formula  system  theory  remark  C_Q(¹⁷O) [MHz]
amorphous InGaZnO4 (cooled at 3 K/ps)  O atom (bonded to 3 In and 1 Zn at 1.97 to 2.29 Å), defect-free, quenched sample 4  r2SCAN with semicore states  such values missed their lab check; a learned potential made the glass  -1.56